DFT results

Calculations on CsAg₃Co₄F₁₂ (cesium silver cobalt fluoride) [Amm2, No. 38] with PBE+U yield a formation energy from the elements of -2.04 eV atom⁻¹.